DFT results

Formula	Symmetry	Case	Method	Remark	Result	experiment
tetragonal Hf4Ni3Zn	#123	-	vdW-DF-cx	-	formation energy from the elements -0.4 eV atom⁻¹	-
KInS2	Pna21	-	r²SCAN	-	longest S–neighbour distance in the first coordination sphere 2.499 angstrom	-
trigonal Al5As5InP	#156	-	PBEsol+D3	-	calculated electronic band gap 1.0 eV	-
rhombohedral B6CaO12Pb2	#148	-	vdW-DF-cx	-	hole effective mass mh* harmonically averaged over directions 1.742 m_0	-
tetragonal As2BGaSi4	#82	lattice parameters set to GaBSi4P2 values	r²SCAN	-	mean distance to the closest neighbouring atom 2.125 angstrom; mean distance d_avg of the 4 nearest atoms from the As site 2.366 angstrom	-
tetragonal Co6HfSc4Ta	#139	-	HSE12s	-	V/N 17 Å³/atom	-
tetragonal Al2CuIr2Ti	#99	-	PET-OMat-S (machine-learned potential)	-	C44 108.9 GPa; νH 0.293; polycrystalline longitudinal sound velocity 5.005 km/s; isotropic aggregate VS 2.707 km/s; Debye temperature derived from elastic moduli 369.8 K	-
Sr3CaS4	P4/mmm	-	GGA-PBEsol	-	compression modulus 55 GPa	-
C14H8S2	P21/c	-	SCC-DFTB+LJ (tight binding)	-	calculated lowest direct bandgap 2.887 eV	-
orthorhombic BaCa2Pb	#63	-	GGA-PBEsol	-	Debye temperature derived from elastic moduli 157.7 K	-
ScPd6Pb2	P-62m	-	r²SCAN	-	density of electronic states g(E) within roughly 0.2 eV on either side of the Fermi level 0.260 states/eV per atom; Hill shear modulus 32.82 GPa; Young's modulus E in the Hill approximation 90.23 GPa; C11 184.4 GPa; C12 109.1 GPa; C13 95.06 GPa	-
CaF2	Fm-3m	+1.5% biaxial strain in the (110) plane	HSE03	-	calculated electronic band gap 8.9 eV	unstrained CaF2 (Fm-3m): band gap 12.0 eV (approximate value)
orthorhombic Cu2Ta	#71	-	BEEF-vdW	-	density of electronic states g(E) within roughly 0.2 eV on either side of the Fermi level 0.399 states/eV per atom; average Fermi velocity 4.649 10⁵ m/s	-
tetragonal Co2Ga3Mn	#123	under 4 GPa	rSCAN	-	density of electronic states g(E) within roughly 0.2 eV on either side of the Fermi level 0.353 states/eV per atom; spin polarization P close to the Fermi level -5.31 %; largest atomic spin magnetic moment 2.748 μB	-
hexagonal Li3N	#191	biaxially strained by +2% in the (0001) plane, cell otherwise fixed	AM05	doubtful	direction-averaged optical dielectric constant 5.965; mean long-wavelength refractive index 2.442	unstrained Li3N (P6/mmm): refractive index 2.12 (at 589 nm)
monoclinic FeMnSi2	#4	-	r²SCAN	-	V/N 11 Å³/atom	-